{"compound": "B-Ta2O5", "space_group": "C2/c", "system": "+6.75% shear strain between [001] and [010]", "method": "DFT-r2SCAN", "E_strain [meV/atom]": 23.80, "tangential stress [GPa]": 9.179}
{"compound": "zinc-blende GaN", "space_group": "F-43m", "system": "+1.6% uniaxial strain along [001]", "method": "DFT (LDA)", "E_strain [meV/atom]": 1.584, "σ (uniaxial, tension positive) [GPa]": 2.911}
{"compound": "ordered W0.5Mo0.5N", "space_group": "P3m1", "system": "(0001) plane strained biaxially by -0.75%", "method": "PET-OMat-S (machine-learned potential)", "E_strain [meV/atom]": 1.727, "mean in-plane stress (negative in compression) [GPa]": -3.566}
{"compound": "TiHfSi", "space_group": "P63/mmc", "system": "under biaxial strain of +2.4% in the (0001) plane, other dimensions fixed", "method": "PET-OMAD-S (machine-learned potential)", "E_strain [meV/atom]": 19.49, "mean in-plane stress (negative in compression) [GPa]": 7.549}
{"compound": "Al3PAsSb", "space_group": "P3m1", "system": "under biaxial strain of -4.5% in the (0001) plane, other dimensions fixed", "method": "DFT-r2SCAN", "E_strain [meV/atom]": 58.95, "mean in-plane stress (negative in compression) [GPa]": -9.549}
{"compound": "ordered Mo0.25W0.75", "space_group": "Fm-3m", "system": "(001) plane strained biaxially by +2%", "method": "PET-MAD-S 1.6 (machine-learned potential)", "E_strain [meV/atom]": 16.10, "mean in-plane stress (negative in compression) [GPa]": 7.976}
{"compound": "TiGeO4", "space_group": "P21/c", "system": "-1.5% uniaxial strain along [100]", "method": "rigid-ion Morse (force field)", "E_strain [meV/atom]": 2.410, "σ (uniaxial, tension positive) [GPa]": -5.236}
{"compound": "WMoS3Te", "space_group": "Imm2", "system": "-2.25% biaxial strain in the (010) plane", "method": "PBE+D3(BJ)", "E_strain [meV/atom]": 15.94, "mean in-plane stress (negative in compression) [GPa]": -5.947}
{"compound": "KCo2Hg9", "space_group": "P6/mmm", "system": "uniaxially strained by -1% along [1-100]", "method": "PET-OMat-S (machine-learned potential)", "E_strain [meV/atom]": 0.220, "σ (uniaxial, tension positive) [GPa]": -0.268}
{"compound": "HfO2", "space_group": "Pca21", "system": "uniaxially strained by +1% along [100]", "method": "CHGNet 0.3.0+D3(BJ) (machine-learned potential)", "E_strain [meV/atom]": 0.867, "σ (uniaxial, tension positive) [GPa]": 2.331}
{"compound": "SrCaPbTiO6", "space_group": "I-4", "system": "under biaxial strain of -2.25% in the (001) plane, other dimensions fixed", "method": "DFT-PBEsol", "E_strain [meV/atom]": 13.81, "mean in-plane stress (negative in compression) [GPa]": -8.152}
{"compound": "Ba2SrTi3O9", "space_group": "Cmmm", "system": "-0.8% uniaxial strain along [100]", "method": "DFT-PBEsol", "E_strain [meV/atom]": 0.812, "σ (uniaxial, tension positive) [GPa]": -2.368}
{"compound": "anatase (TiO2)", "system": "(001) plane strained biaxially by +1%", "method": "Buckingham (force field)", "E_strain [meV/atom]": 3.009, "mean in-plane stress (negative in compression) [GPa]": 4.160}
{"compound": "RbOs2O6 β-pyrochlore", "system": "(001) plane strained biaxially by -1.5%", "method": "MACE-MPA-0 (machine-learned potential)", "E_strain [meV/atom]": 3.891, "mean in-plane stress (negative in compression) [GPa]": -2.845}
{"compound": "ordered Ge0.2Si0.8", "space_group": "R3m", "system": "uniaxially strained by -2.25% along [11-20]", "method": "Tersoff (force field)", "E_strain [meV/atom]": 4.563, "σ (uniaxial, tension positive) [GPa]": -3.120}
{"compound": "SnSi5C6", "space_group": "Cm", "system": "under biaxial strain of -3.6% in the (001) plane, other dimensions fixed", "method": "MACE-MPA-0 (machine-learned potential)", "E_strain [meV/atom]": 46.20, "mean in-plane stress (negative in compression) [GPa]": -19.38}
{"compound": "Pd2TeSeS2", "space_group": "Pc", "system": "uniaxially strained by +1.2% along [001]", "method": "DFT-PBEsol", "remark": "doubtful: it relaxed to a cell whose proportions differ from the given one's by over 8%", "E_strain [meV/atom]": 0.119, "σ (uniaxial, tension positive) [GPa]": 0.130}
{"compound": "Ti3VWC5", "space_group": "R3m", "system": "[0001], [1-100] shear strain component = +1.5%", "method": "PET-OMAD-S (machine-learned potential)", "E_strain [meV/atom]": 1.244, "tangential stress [GPa]": 2.796}
{"compound": "SnGeBi2Te5", "space_group": "R3m", "system": "[1-100], [0001] shear strain component = +3%", "method": "rev-vdW-DF2", "E_strain [meV/atom]": 0.599, "tangential stress [GPa]": 0.108}
{"compound": "MnFe2", "space_group": "P-3m1", "system": "-4.5% biaxial strain in the (0001) plane", "method": "DFT-PBE", "remark": "doubtful: the cell isn't fully relaxed", "E_strain [meV/atom]": 97.03, "mean in-plane stress (negative in compression) [GPa]": -38.02}
{"compound": "CdZn3Se2Te2", "space_group": "Pm", "system": "under biaxial strain of +2.4% in the (001) plane, other dimensions fixed", "method": "DFT-r2SCAN", "E_strain [meV/atom]": 10.67, "mean in-plane stress (negative in compression) [GPa]": 2.603}
{"compound": "pyrochlore Bi2Sn2O7", "space_group": "Fd-3m", "system": "+2% uniaxial deformation along [001], cell otherwise fixed", "method": "MACE-MPA-0 (machine-learned potential)", "E_strain [meV/atom]": 4.377, "σ (uniaxial, tension positive) [GPa]": 4.934}
{"compound": "CdZn7S6Te2", "space_group": "P3m1", "system": "+1% biaxial strain in the (11-20) plane", "method": "Stillinger-Weber (force field)", "E_strain [meV/atom]": 2.128, "mean in-plane stress (negative in compression) [GPa]": 1.473}
{"compound": "NbSeI2", "system": "2D slab, biaxial strain ε∥ = +1.2%", "method": "PET-MAD-S 1.6 (machine-learned potential)", "E_strain [meV/atom]": 2.103, "average in-plane stress (tensile positive) [N/m]": 0.553}
{"compound": "Zn2GaAl3O8", "space_group": "Cm", "system": "under biaxial strain of +1.5% in the (001) plane, other dimensions fixed", "method": "MACE-MPA-0+D3(BJ) (machine-learned potential)", "E_strain [meV/atom]": 5.766, "mean in-plane stress (negative in compression) [GPa]": 5.838}
{"compound": "Li2SrSiO4", "space_group": "P3121", "system": "+3.38% shear strain between [11-20] and [1-100]", "method": "rigid-ion Morse (force field)", "E_strain [meV/atom]": 1.831, "tangential stress [GPa]": 1.488}
{"compound": "SrAl6ZrO12", "space_group": "C2", "system": "(100) plane strained biaxially by -3%", "method": "rigid-ion Morse (force field)", "E_strain [meV/atom]": 10.80, "mean in-plane stress (negative in compression) [GPa]": -5.255}
{"compound": "Sc2GaAlO6", "space_group": "P-6m2", "system": "(0001) plane strained biaxially by -3.6%", "method": "SevenNet-l3i5 (machine-learned potential)", "E_strain [meV/atom]": 30.45, "mean in-plane stress (negative in compression) [GPa]": -13.45}
{"compound": "Nb2Co3Ag", "space_group": "R-3m", "system": "uniaxially strained by -0.5% along [1-100]", "method": "MACE-MPA-0 (machine-learned potential)", "E_strain [meV/atom]": 0.191, "σ (uniaxial, tension positive) [GPa]": -0.878}
{"compound": "ordered Ba0.5Sr0.5Au5", "space_group": "P6/mmm", "system": "uniaxially strained by -1.6% along [0001]", "method": "PBEsol+D3(BJ)", "remark": "doubtful: it includes the strain energy of another functional's geometry", "E_strain [meV/atom]": 1.417}
{"compound": "AuCuSn2", "space_group": "P-3m1", "system": "uniaxially strained by -4.5% along [1-100]", "method": "DFT-PBE", "remark": "doubtful", "E_strain [meV/atom]": 6.655}
{"compound": "Na3BrI2", "space_group": "P-3m1", "system": "+1% biaxial strain in the (0001) plane", "method": "DFT-PBEsol", "E_strain [meV/atom]": 0.533, "mean in-plane stress (negative in compression) [GPa]": 0.285}